DFT (PBEsol) gives Cl1 F1 H1 Na3 [C2/m, #12] an elastic Debye temperature of 350.7 K. r2SCAN meta-GGA gives Ga-site Fe (site 3 of 4) in Al3 As5 Ga4 P2 [R3m, #160] (1 in 12) a substitution energy of 1.68 eV. DFT-LDA predicts that Lu-site Pb in fergusonite LuNbO4 (1 in 4) (remark: doubtful: it includes the strain energy of another functional's geometry) has a substitution energy of 7.54 eV. HSE06 hybrid DFT gives the rhodium nickel platinum germanide Rh4NiPt3Ge4 [P-43m, #215] a bulk modulus of 203 GPa. MACE-MPA-0 (machine-learned potential) predicts that Cu-site Mo in B2 PdCu (1 in 16) has a substitution energy of 0.41 eV. PET-OMAD-S (machine-learned potential) gives Au-site In in L10 AuCu (1 in 16) (remark: doubtful: it relaxed to a cell whose proportions differ from the given one's by over 8%) a substitution energy of 0.07 eV. HSE06 hybrid DFT gives Sr-site Na in Sr-Ru-Ir-Ga compound SrRuIr2Ga4 [R-3m, #166] (1 in 4) a density of states within about 0.4 eV of the Fermi level of 0.317 states/eV per atom. HSE06 hybrid DFT gives I-site Te in calcium bismuth iodide Ca2BiI [R-3m, #166] (1 in 7) a computed widest gap near the Fermi level of 1.413 eV and a computed gap between filled and empty levels of 0.000 eV.